DFT results

Compound & Symmetry & System & Functional & Remark & Result \\
\hline
NbPd(110) surface & P4/mmm & 11.8 Å thick film & PBEsol+DMFT & - & largest long-lived d-shell local moment in the paramagnetic state 0.325 Bohr magnetons; maximum equal-time d-shell moment 1.837 Bohr magnetons; effective mass enhancement 1.173 \\
K2NiF4-type dicalcium silicate & - & Au_Si center, 1 out of 5 & RS-DDH & - & calculated HOMO-LUMO energy gap ΔEHL 3.101 eV; total spin magnetic moment of the cell 1 Bohr magnetons; highest spin moment of any atom 0.468 Bohr magnetons \\
NbReS4 & P-1 & vanadium-on-niobium substitution, 1 out of 6 & r2SCAN-L & doubtful: the cells may differ in a second way, such as a distortion that only some of them made, so their differences needn't come from the stated change & DOS near EF (about ±0.4 eV) 0.336 states/eV per atom \\
ClFe2H3O3 & R-3m & Co_Fe center (4-fold site), 1 out of 8 & HSE & doubtful & calculated maximum gap around the Fermi energy 2.927 eV \\
O1-NiO2 & P-3m1 & Co substituting for Ni, 1 in 18 & r2SCANh & - & calculated maximum gap around the Fermi energy 1.977 eV; calculated HOMO-LUMO energy gap ΔEHL 1.977 eV; total spin magnetic moment of the cell 1 Bohr magnetons; highest spin moment of any atom 0.970 Bohr magnetons \\
As2Co2Mg & Fmmm & - & GGA-PBEsol & - & net magnetic moment μ 0.19 Bohr magnetons per atom \\
chalcopyrite BCuSe2(110) surface & - & 5.6 Å thick film & HSE & - & E_vac − E_CBM 4.11 eV \\
Pb4MgSeS4 & I4/m & - & r²SCAN & - & average volume per atom 25.6 Å3/atom \\